Computed values

| Compound | Space group | Theory | Result |
|---|---|---|---|
| Mg2ZrTiO6 | P4mm | SCAN | electron effective mass 0.50 electron masses |
| Re2SeTe3 | #156 | PBE+D3(BJ) | density 9.974 g/cm³; mean distance to the nearest neighbour 2.635 Å; lattice constant a 3.520 Å; lattice constant c 12.94 Å; mean distance from the Re site to its 6 nearest neighbours 2.651 Å |